compound; symmetry; method; formation energy per atom [eV per atom]
CaN3W; P1, No. 1; PBEsol; -0.75
C5Th3; C2, No. 5; r2SCAN+rVV10; -0.39
AsIrSb; P21/c, No. 14; r2SCAN; -0.42
Ti4AlSiC2; P-6m2; r2SCAN; -0.83
TeS; P3221; r2SCAN; 0.05
Cs2Au; Fm-3m; r2SCAN; -0.24
IrLi; Pm-3m, No. 221; r2SCAN; 0.18
NaO3RbSi; P21, No. 4; r2SCAN; -2.51
pseudowollastonite-type GeO3Sr; -; r2SCAN; -2.52
YAu2Cd; Fm-3m; r2SCAN; -0.72
PbPt5Sn; P4/mmm, No. 123; r2SCAN; -0.22
B4ThV; Cmmm, No. 65; r2SCAN; -0.71